1. the transition state for diffusion of F into the Pd(111) surface, 1.7 F atoms/nm², between its most stable site on the surface and that 2.15 to 4.3 Å deep: rev-vdW-DF2 (remark: the saddle leads to a state with a displaced host atom) height of F above the clean surface's top atoms -0.10 Å, distance from F to the nearest Pd 2.08 Å, Bader charge of F -0.61 e